First-principles data

HSE06 predicts that orthorhombic SrBa3O8 (Fmmm) has a mean distance from Ba to its 8 nearest neighbours of 2.718 Å.

HSE06 predicts that monoclinic MgSrBaSi2O7 (P21) has a mean distance from Ba to its 8 nearest neighbours of 2.791 Å and a mean distance from Sr to its 8 nearest neighbours of 2.682 Å.